First-principles data

r²SCAN+rVV10 run on free-standing (111) slab of polar orthorhombic (Pca21) Hf0.5Zr0.5O2 with 2 cation layers, polarization along the c axis, alternating Hf/Zr layers, bare surfaces (remark: not checked against measurements) finished: layer-averaged cation Bader charge (cation layer 1, numbered from the positive face of the polarisation) = 2.64 e, layer-averaged cation Bader charge (cation layer 2, numbered from the positive face of the polarisation) = 2.64 e
r²SCAN+rVV10 run on substrate-free ZrO2 film 6 cation layers thick, cut parallel to the (010) plane of the monoclinic P21/c crystal, O → NH substitution, 2 per 27 Å² on each side (remark: not checked against measurements) finished: average Bader charge on the cations of cation plane 1, counting inwards from the surface (mean of the two sides) = 2.56 e, average Bader charge on the cations of cation plane 2, counting inwards from the surface (mean of the two sides) = 2.63 e, average Bader charge on the cations of cation plane 3, counting inwards from the surface (mean of the two sides) = 2.67 e
r²SCAN+rVV10 run on a free-standing (100) film of 6 cation layers cut from antipolar orthorhombic (Pbca) HfO2, indexed on a 10.0 × 5.2 × 5.0 Å cell, with 1 × (O replaced by 2 Cl) on each face per 26 Å² cell (remark: not checked against measurements) finished: average Bader charge on the cations of cation plane 1, counting inwards from the surface (mean of the two sides) = 2.56 e, average Bader charge on the cations of cation plane 2, counting inwards from the surface (mean of the two sides) = 2.66 e, average Bader charge on the cations of cation plane 3, counting inwards from the surface (mean of the two sides) = 2.66 e